DFT results

Crystal, Theory, Remark, Activation energy from the adsorbed reactant [eV]
CHCHC(ads) → CHC(ads) + CH(ads) on Ir(100), r²SCAN+rVV10//rev-vdW-DF2, the same calculation in rev-vdW-DF2 missed its lab check, 0.97
"loss of the cyclo-CH2CHCHCHCHCH ligand from Ru(cyclo-CH2CHCHCHCHCH)(CO)3* to the Ru(10-11) surface, leaving Ru(CO)3*", RPBE//rev-vdW-DF2, "an adsorbate's ring lies on the surface, and has nearly left its metal; the barrier may be too low, as DFT didn't follow the whole path; the barrier may be far too high, as the path may not begin at the reactant's lowest pose", 0.37